Computed values

We ran HSE on Ca₂WO₅ [C2] and found that its lattice parameter a is 10.64 Å, its lattice parameter b is 4.238 Å, its cell length c is 6.484 Å, its density ρ is 4.728 g/cm^3, its average nearest-neighbor distance ⟨d_NN⟩ is 1.952 Å and its lattice angle β of the conventional cell is 124.3 °.
When Ca2NiSn2 [C2/m] is calculated with r²SCAN, the lattice parameter a is 11.14 Å, the lattice parameter b is 4.546 Å and the cell length c is 10.99 Å.
We ran HSE on ordered Mg₀.₄Zn₀.₆S₀.₈Se₀.₂ [I-4m2] and found that its lattice parameter a is 3.933 Å, its cell length c is 28.01 Å, its density ρ is 3.465 g/cm^3, its average nearest-neighbor distance ⟨d_NN⟩ is 2.399 Å and its shortest interatomic contact is 2.365 Å.
We ran r²SCAN on an Al_Cu center in Cu₃Sn [P6₃/mmc] (site fraction 1/18) and found that its lattice parameter a is 5.569 Å, its cell length c is 4.254 Å, its average of the 12 shortest interatomic distances from the doping site is 2.734 Å and its relative change in volume per atom is 1.569 %.
When RhNi3 [Pmmn] is calculated with r²SCAN, the lattice parameter a is 4.106 Å, the lattice parameter b is 5.082 Å, the cell length c is 4.407 Å, the density ρ is 10.08 g/cm^3, the average nearest-neighbor distance ⟨d_NN⟩ is 2.499 Å and the shortest interatomic contact is 2.487 Å.
We ran r²SCAN on a Se_P center (next to 6 Ti) in ordered Hf₀.₂₅Ti₀.₇₅As₀.₅P₀.₅ [P3m1] (site fraction 1/8) and found that its lattice parameter a is 3.616 Å, its cell length c is 12.02 Å, its average of the 6 shortest interatomic distances from the doping site is 2.567 Å and its relative change in volume per atom is 0.868 %.
When a Ga_Zn center in La₂ZnPtO₆ [C2/m] (site fraction 1/4) is calculated with r²SCAN, the lattice parameter a is 9.806 Å, the lattice parameter b is 5.553 Å, the cell length c is 5.705 Å, the average of the 6 shortest interatomic distances from the doping site is 1.984 Å and the relative change in volume per atom is 0.121 %.
When a Mo_Cu center in spinel GeCu₂O₄ [I4₁/amd] (site fraction 1/8) is calculated with r²SCAN, the lattice parameter a is 5.692 Å, the cell length c is 9.259 Å, the average of the 4 shortest interatomic distances from the doping site is 2.065 Å and the relative change in volume per atom is -1.184 %.